First-principles data

When S at a Ni site of the [001] Σ5 (210) symmetric tilt grain boundary in C1 (CaF2-type) NiSi2 (substituting on the most open Ni site, one solute atom per 1.30 nm²) is calculated with r2SCAN (remark: not checked against measurements; the solute relaxes over 1 Å off that site), the segregation energy from a substitutional site in bulk NiSi2 (negative if bound) is -2.66 eV.